First-principles data

Crystal & Symmetry & Case & Functional & Remark & Result & experimental value \\
\hline
BaCN$_2$ & I4/mcm, no. 140 & - & r²SCAN & - & computed E$_g$ 3.0 eV & - \\
Ba3Ca3HgSn2 & P-62m & - & GGA-PBE & - & V/N 38 Å³ per atom & - \\
NaLa$_3$SnSe$_3$ & Pm-3m, no. 221 & element: La & r2SCAN+rVV10 & - & main component V$_{zz}$ of the lanthanum EFG tensor -8.38 10²¹ V/m²; η$_Q$(La) 0.00; C$_Q$(¹³⁹La) 41.74 MHz; position of the highest-frequency ¹³⁹La NQR line 8.94 MHz & - \\
Cs$_2$KSc$_3$Hf$_2$S$_{10}$ & Cm, no. 8 & - & r2SCAN+rVV10 & - & magnetic moment 0.0 μ_B/atom & - \\
CuWO$_2$(AsO$_4$) & Pnma, no. 62 & - & HSE06 & - & computed E$_g$ 2.7 eV & - \\
ScSF & Pmmn, no. 59 & - & r2SCAN+D4 & without LO-TO splitting & highest optical phonon frequency at Γ 402 cm^-1 & - \\
Sr$_2$Cd$_2$Zn & Immm, no. 71 & - & r²SCAN & - & solar absorptance α$_s$ (flat surface) 34 %; LSPR quality factor −ε′/ε″ (λ = 350 nm) 0.60; optical reflectivity at a wavelength of 350 nm 49 %; T$_{vis}$ (daylight, 10 nm thick film) 43 %; reflectance contrast between polarisations at 350 nm 22 points; median-to-maximum ratio of the plasma frequencies along the three principal axes 0.88 & - \\
BaPt2Sb2 & P4/nmm & - & r2SCAN+rVV10 & - & computed E$_g$ 0.0 eV & band gap = 0 eV (CaBe2Ge2 type, a metal, no gap) \\
Ruddlesden-Popper Ba2SnO4 & I4/mmm & - & HSE06 & - & computed E$_g$ 4.4 eV & - \\
Na2AuBi & Cmcm & - & r²SCAN & - & formation enthalpy -0.4 eV per atom & - \\
LiPrBr2 & P63/mmc & - & r2SCAN+rVV10 & 4f levels left out & computed E$_g$ 0.0 eV & - \\
Nb2WHTe6 & Cm & - & r²SCAN & - & V/N 25 Å³ per atom & - \\
Ti4N3 & R-3m & - & r²SCAN & - & V/N 11 Å³ per atom & - \\
Li$_2$PdSb & F-43m, no. 216 & - & anisotropic Eliashberg theory in PBEsol & - & superconducting critical temperature T$_c$ (anisotropic Migdal–Eliashberg) 0.3 K & - \\
LuYCl$_3$ & C2/m, no. 12 & - & r2SCAN+rVV10 & - & V/N 25 Å³ per atom & - \\
Cs2YAcS4 & P2/m & - & PBEsol, of the electrons alone & - & optical index n 2.223; birefringence magnitude 0.170 & - \\
Na2Ge3P3 & C2/m & - & HSE06 & - & computed minimum direct band gap 2.07 eV & - \\
KLaO$_2$ & R-3m, no. 166 & - & r²SCAN & - & magnetic moment 0.0 μ_B/atom & - \\
NaInS$_2$ & R-3m, no. 166 & - & r2SCAN, Reuss's bound at 300 K & - & Reuss bulk modulus K$_R$ at 300 K (r2SCAN) 48 GPa & - \\
CsZrI$_3$ & P6$_3$/mmc, no. 194 & - & r2SCAN+rVV10 & - & theoretical density 5.12 g/cm³; energy above the convex hull of competing phases 81 meV/atom; cohesive energy per atom 3.49 eV per atom; N(E$_F$) 0.29 per eV per atom & - \\
Mg$_3$Ga$_4$Se$_6$S$_3$ & P-3m1, no. 164 & - & r2SCAN+rVV10 & - & theoretical density 4.27 g/cm³; energy above the convex hull of competing phases 10 meV/atom; cohesive energy per atom 3.75 eV per atom & - \\
LaBi$_2$O$_4$I & P4/mmm, no. 123 & - & HSE06 & - & computed E$_g$ 2.0 eV & - \\
BaPdAl & P4/nmm, no. 129 & wavelength: 633, thickness: 10 & PBEsol, for the best-conducting or the mean polarisation & - & E$_{pl}$ of the lowest plasmon mode (best-conducting or average polarization) 9.67 eV & - \\
MgGeP$_2$ & P-4m2, no. 115 & - & r²SCAN & - & formation enthalpy -0.3 eV per atom & - \\
YCuSe2 & P3m1 & - & r2SCAN+rVV10 & - & computed E$_g$ 1.3 eV & - \\
Na$_2$LiGa$_3$Te$_6$ & Fdd2, no. 43 & - & r²SCAN & - & r2SCAN electronic dielectric constant 6.27 & - \\
GaTeI & Pmn21 & - & r2SCAN+rVV10 with independent particles and HSE06's gap & - & high-frequency dielectric constant ε$_∞$ in the independent-particle approximation 6.65; polarization-dependent absorption edge shift 0.36 eV; maximum theoretical power conversion efficiency (PCE) of a solar absorber layer 500 nm thick 9.5 %; α(589 nm) 0.00 per μm & - \\
MoPt2-type VPt$_2$ & Immm, no. 71 & - & r²SCAN & - & theoretical density 16.79 g/cm³; energy above the convex hull of competing phases -40 meV/atom; cohesive energy per atom 5.96 eV per atom; N(E$_F$) 0.55 per eV per atom & - \\
La$_2$AcTl & P4$_2$/mmc, no. 131 & - & r2SCAN+rVV10 & - & formation enthalpy -0.3 eV per atom & - \\
YOsB2 & Pnma & - & r2SCAN, from the Fermi surface & - & average plasma frequency 1.83 eV & - \\
LuZrSb & I4/mmm, no. 139 & - & r2SCAN+rVV10 & - & transport spin polarisation P$_t$ (negative for minority spin) 0.0 %; √⟨v_F²⟩ 3.45 10⁵ m/s; min. plasma freq. over all directions 2.89 eV; product of bulk resistivity and electron mean free path 15.5 10⁻¹⁶ Ω m²; resistivity–mean free path product along the most favorable axis 13.4 10⁻¹⁶ Ω m²; resistivity times electron mean free path along the axis where the product is largest 22.4 10⁻¹⁶ Ω m² & - \\
Na2ZrCl6 & P212121 & window: 120 400 & r2SCAN+rVV10 & - & Raman shift of the strongest line from 120 to 400 cm⁻¹ 323 cm^-1; Raman efficiency of the most intense line between 120 and 400 cm⁻¹ 120.9 10⁻⁹ per cm and steradian; total Raman scattering efficiency in the 120–400 cm⁻¹ range (excluding LO modes) 324.2 10⁻⁹ per cm and steradian; fraction of the full spectrum's integrated Raman intensity due to the strongest line from 120 to 400 cm⁻¹ 30 %; highest zone-centre vibrational wavenumber excluding the longitudinal-optical (LO) shift 342 cm^-1 & - \\